Simulation summary

Within SevenNet-0+D3(BJ) (machine-learned potential), Ti5SiN8 in F-43m, #216 is found to have a lowest optical phonon at the zone centre (negative if imaginary) of 79.66 cm⁻¹.
calcium zinc oxide (CaZn3O4) in Fmm2, #42 (I-42m ordered phase) was studied in RPBE, where its volume equals 14.0 Å³ per atom.
Within WC, lithium bismuth niobium oxide (Li2BiNbO6) in Fm-3m, #225 is found to have a mean electron mass of 0.26 electron masses.
yttrium gallium aluminum nitride (YGaAl2N4) in P-42m, #111 was studied in HSE06, where its calculated smallest direct gap equals 3.873 eV.
Ga3PAs2 in Cc was studied in LDA, where its hole mass (harmonic mean over directions) equals 0.121 m_e.
Within GLLB-SC, tin oxide (Sn5O6) in P2_1/c, #14 (under uniaxial strain of +3.6% in the [001] direction) is found to have a calculated smallest direct gap of 2.990 eV.
Mg3CdS3Se in P3m1, #156 was studied in PBEsol, where its mean electron mass equals 0.21 electron masses.
Sn8SSe5Te2 in Pm, #6 was studied in rev-vdW-DF2, where its density equals 5.951 g/cm³, its mean distance to the nearest neighbour equals 2.790 Å, its lattice constant a equals 4.575 Å, its lattice constant b equals 4.235 Å, its lattice constant c equals 23.50 Å and its β of the conventional cell equals 90.25 °.